Computed values

1. ZrMoSe3Te (P3m1), +1.5% shear strain between [1-100] and [0001]: DFT (LDA) electronic DOS in a window of about ±0.2 eV centered on the Fermi energy 0.352 states/eV per atom
2. RePd2PtO6 (No. 65): vdW-DF2 electronic DOS in a window of about ±0.2 eV centered on the Fermi energy 0.729 states/eV per atom
3. Ag2CuRu (No. 99): DFT-PBEsol electronic DOS in a window of about ±0.2 eV centered on the Fermi energy 0.973 states/eV per atom, mean Fermi velocity ⟨vF⟩ 3.378 10⁵ m/s, Voigt–Reuss–Hill shear modulus 49.71 GPa, aggregate Young's modulus Y (VRH) 135.8 GPa, polarization-averaged intraband plasma energy 5.659 eV, intraband plasma frequency ωp (E ∥ ab) 6.266 eV
4. NbMoSeTe3 (No. 156): rVV10 (remark: doubtful: two programs disagree under rVV10) electronic DOS in a window of about ±0.2 eV centered on the Fermi energy 0.538 states/eV per atom
5. Zr2N (No. 136): HISS electronic DOS in a window of about ±0.2 eV centered on the Fermi energy 0.360 states/eV per atom
6. Mg2NbIn (No. 123): DFT (LDA) electronic DOS in a window of about ±0.2 eV centered on the Fermi energy 0.382 states/eV per atom, mean Fermi velocity ⟨vF⟩ 4.465 10⁵ m/s
7. SrZrAu2 (No. 123), fixed SrZrPt2 cell: DFT-HSE06 electronic DOS in a window of about ±0.2 eV centered on the Fermi energy 0.642 states/eV per atom, mean Fermi velocity ⟨vF⟩ 4.920 10⁵ m/s
8. Zr2NbMoN4 (Pmm2): DFT-HSE06 electronic DOS in a window of about ±0.2 eV centered on the Fermi energy 0.350 states/eV per atom
9. Sc2ZnIn (No. 123), +6.75% shear, axes [100] and [001]: WC electronic DOS in a window of about ±0.2 eV centered on the Fermi energy 0.793 states/eV per atom, mean Fermi velocity ⟨vF⟩ 2.768 10⁵ m/s
10. CaTaP2 (No. 166): WC electronic DOS in a window of about ±0.2 eV centered on the Fermi energy 0.524 states/eV per atom, mean Fermi velocity ⟨vF⟩ 4.321 10⁵ m/s
11. Hf3TiCN2 (No. 107): DFT-HSE06 electronic DOS in a window of about ±0.2 eV centered on the Fermi energy 0.375 states/eV per atom
12. Lu4Ir2AgAuC2 (No. 139): DFT-PBEsol electronic DOS in a window of about ±0.2 eV centered on the Fermi energy 0.275 states/eV per atom